Calculated properties

Formula & Symmetry & Case & Functional & Result \\
\hline
Mo4Nb2W (100) & Fmm2 & 4.7-Å-thick slab & PET-OMAD-S (machine-learned potential) & specific surface energy 3.33 J/m^2 \\
ordered Cd0.875Zn0.125Se & Cm & - & r2SCAN & theoretical widest gap in the density of states around EF 1.125 eV; theoretical energy separation between the highest filled and lowest empty states 1.125 eV \\